DFT results

Formula & Symmetry & Method & Formation energy per atom [eV atom⁻¹] \\
\hline
ZrSi$_{2}$N$_{4}$ & P$\bar{3}$m1 & r²SCAN & -1.2 \\